We ran DFT-r2SCAN on MgGa2Se2Te2 [C2] and found that its lowest optical phonon at the zone centre (negative if imaginary) is 62.08 cm⁻¹, its mean electronic relative permittivity is 6.756 and its long-wavelength refractive index (mean over directions) is 2.599.
We ran DFT-PBEsol on Co2Sn2Ge [P-3m1] and found that its lowest optical phonon at the zone centre (negative if imaginary) is 100.1 cm⁻¹.
When MgCdHgTe3 [Cm] is calculated with PET-MAD-S 1.6+D3(BJ) (machine-learned potential), the lowest optical phonon at the zone centre (negative if imaginary) is 23.78 cm⁻¹, the mean lattice thermal conductivity at 300 K is 1.626 W/(m K) and the mean lattice thermal conductivity at 300 K with a single isotope of each element is 1.637 W/(m K).
When Ti2TaW5 [C2/m] is calculated with DFT-HSE06, the lowest optical phonon at the zone centre (negative if imaginary) is 132.8 cm⁻¹.
In the lab, Cu2ZnSnSe4 (I-4) at ambient pressure shows a thermal conductivity of 3.2 W/(m K). When kesterite-type Cu2ZnSnSe4 (at 3 GPa) is calculated with DFT-PBEsol, the lowest optical phonon at the zone centre (negative if imaginary) is 52.55 cm⁻¹, the mean lattice thermal conductivity at 300 K is 7.147 W/(m K), the lattice thermal conductivity across the c axis at 300 K is 7.132 W/(m K), the lattice thermal conductivity along the c axis at 300 K is 7.177 W/(m K) and the mean lattice thermal conductivity at 300 K with a single isotope of each element is 7.289 W/(m K).
When LuScTa2O8 [C2] is calculated with MACE-MPA-0 (machine-learned potential), the lowest optical phonon at the zone centre (negative if imaginary) is 101.3 cm⁻¹.
We ran DFT (LDA) on Bi2STeCl2 [P3m1] (-1% uniaxial strain along [0001]) and found that its lowest optical phonon at the zone centre (negative if imaginary) is 26.21 cm⁻¹.
We ran DFT-PBEsol on Nb4GeSn3 [P-43m] and found that its lowest optical phonon at the zone centre (negative if imaginary) is -70.60 cm⁻¹.
When NiV2Te4 [C2/m] is calculated with DFT-PBEsol, the lowest optical phonon at the zone centre (negative if imaginary) is 63.42 cm⁻¹.
We ran r2SCAN+D4 on CdGa2O4 [P-42m] and found that its lowest optical phonon at the zone centre (negative if imaginary) is 85.97 cm⁻¹, its mean electronic relative permittivity is 3.567, its long-wavelength refractive index (mean over directions) is 1.889 and its birefringence (extraordinary less ordinary index) is -0.006.
We ran DFT (LDA) on MgHfIrGa [F-43m] and found that its lowest optical phonon at the zone centre (negative if imaginary) is 145.8 cm⁻¹.
When In7P2As3Sb2 [R3m] (-1.5% uniaxial strain along [1-100]) is calculated with DFT-r2SCAN, the lowest optical phonon at the zone centre (negative if imaginary) is 23.07 cm⁻¹.
When Ba2MgH6 [P-3m1] is calculated with DFT-PBEsol, the lowest optical phonon at the zone centre (negative if imaginary) is 101.6 cm⁻¹, the mean electronic relative permittivity is 5.193, the long-wavelength refractive index (mean over directions) is 2.279 and the birefringence (extraordinary less ordinary index) is 0.040.
We ran DFT-PBEsol on Al2In3Ga3N8 [P3m1] and found that its lowest optical phonon at the zone centre (negative if imaginary) is 46.07 cm⁻¹.
We ran DFT-r2SCAN on Pt2NiAl3 [R3m] and found that its lowest optical phonon at the zone centre (negative if imaginary) is 72.44 cm⁻¹.
When CrNi2 [P63/mmc] (on the lattice of CrRh2) is calculated with SevenNet-l3i5 (machine-learned potential), the lowest optical phonon at the zone centre (negative if imaginary) is -57.00 cm⁻¹.
When WS2 [R-3m] is calculated with optB88-vdW, the lowest optical phonon at the zone centre (negative if imaginary) is 213.0 cm⁻¹.
When In2AlP2As [Cm] (at 0.5 GPa) is calculated with DFT-r2SCAN, the lowest optical phonon at the zone centre (negative if imaginary) is 46.27 cm⁻¹.
When Ba2Rh2Si3Ge3 [C2] (-2.25% uniaxial strain along [001], other dimensions held) is calculated with PET-OMAD-S (machine-learned potential), the lowest optical phonon at the zone centre (negative if imaginary) is 79.89 cm⁻¹.
When Mo3WN2 [Pmm2] (-1% uniaxial strain along [001]) is calculated with DFT-HSE06, the lowest optical phonon at the zone centre (negative if imaginary) is 139.6 cm⁻¹.
When PbCdSnSe3 [P3m1] is calculated with PET-OMAD-S (machine-learned potential), the lowest optical phonon at the zone centre (negative if imaginary) is 51.80 cm⁻¹.
When ZnHg3S3Se [R3m] is calculated with DFT-r2SCAN, the lowest optical phonon at the zone centre (negative if imaginary) is 15.54 cm⁻¹.
We ran DFT-PBEsol on NbS [P-6m2] (+2% biaxial strain in the (10-10) plane, other dimensions held) and found that its lowest optical phonon at the zone centre (negative if imaginary) is 336.4 cm⁻¹.
We ran DFT-r2SCAN on YInAl2N4 [I-4] (+3% biaxial strain in the (001) plane) and found that its lowest optical phonon at the zone centre (negative if imaginary) is 174.3 cm⁻¹.